* Ga3As2Sb in P3m1, neutral Sb-on-As antisite (site 2 of 4), 36-atom cell, from the pure elements: PBE formation enthalpy 0.41 eV
* ordered In<sub>0.25</sub>Ga<sub>0.75</sub>Se in P3m1, neutral selenium vacancy defect (site 4 of 4), 32-site supercell, all Δμ = 0 relative to the elemental phases: optB88-vdW (remark: doubtful: it includes the strain energy of another functional's geometry) formation enthalpy 1.65 eV
* Li2MgPb in P63/mmc, neutral Li-on-Pb antisite, 24-atom cell, from the pure elements: PBEsol formation enthalpy 1.80 eV
* VNbO<sub>4</sub> in P-42<sub>1</sub>m, neutral niobium vacancy defect, 24-site supercell, all Δμ = 0 relative to the elemental phases: PBEsol formation enthalpy 4.94 eV